Simulation summary

SiH3(NEt2) adsorbed on Si0.5Ge0.5(100)-(2×1), with one H on each dimer atom, coverage 0.82 per nm², intact by rev-vdW-DF2//r²SCAN+rVV10 (remark: not checked against measurements; one random arrangement of the alloy) → ΔE_ads (negative means binding) -0.43 eV
amorphous InGaZnO4 (a-InGaZnO4), O atom (bonded to 3 In and 1 Ga; 3.31 Å from the defect) at interstitial H (charge -1; as a hydroxyl; nearest metals Zn at 2.1 Å, Ga at 2.4 Å, In at 2.5 Å, Zn at 2.6 Å and Zn at 2.7 Å) by HSE06 on r²SCAN geometries (remark: such values missed their lab check; a learned potential made the glass; metals trap two of the electrons, and in HSE06 such forms are almost never as stable as charge +1; includes a lasting rearrangement of the glass) → ¹⁷O QCC (C_Q) 1.46 MHz
N occupying the oxygen site in amorphous 2:1:1 In-Ga-Zn oxide, oxygen site, original nearest neighbors: Ga 1.79 Å, Zn 1.93 Å, In 2.08 Å by DFT-HSE06 (remark: a learned potential made the glass; not checked against measurements, and a related check on crystals missed; a single hole may be bound too weakly; one site in one model) → effective U parameter (correlation energy) 0.51 eV
isolated slab with 12 metal-atom layers built from bulk ferroelectric Pca21 Hf0.5Zr0.5O2 in the (110) orientation, Ps along c, interleaved Hf and Zr atomic layers, nothing adsorbed by PBEsol on r²SCAN+rVV10 geometries (remark: not checked against measurements) → γ_surf (mean of both faces) 1.59 J/m2, relative energy with the bulk monoclinic (P21/c) phase set to zero 361.0 meV per cation, bulk energy of the parent phase with respect to monoclinic P21/c bulk 55.8 meV per cation, magnitude of the vacuum potential step across the slab 0.01 eV
AlN(10-10), with one NH2 on each top Al and one H on each top N, after replacing 6.5 NH2 per nm² by F, removal of one surface atom as AlF3(g), 0.93 nm² supercell by HSE06//r²SCAN+rVV10 (remark: not checked against measurements; an upper bound) → removal energy of the most easily removed site found, with surface species providing any ligands 7.20 eV
hexagonal ZnS in P6_3mc, No. 186, prismatic stacking fault (PSF) on the (11-20) plane, fault vector 1/2[1-101], fault spacing 31 Å by HSE06 on r²SCAN geometries (remark: not checked against measurements) → calculated energy gap Eg of the pristine crystal (no fault) 3.443 eV
the gas-phase dissociative ionization e⁻ + PbH2 → PbH⁺ + H + 2 e⁻ by PBE0-D3(BJ)//ωB97X-D3(BJ) (remark: not checked against measurements) → thermodynamic threshold energy at 0 K 9.40 eV
reaction Co(iPr-amd)* → Co(CH3CH(CH3)NC(CH3)NC(CH3)CH3)* + H* on Co/Si-terminated CoSi(100), iPr-amd: N,N'-diisopropylacetamidinate by rev-vdW-DF2 (remark: this method missed its lab check; the barrier may be too low, as DFT didn't follow the whole path) → activation energy (Ea) relative to the adsorbed reactant state 1.20 eV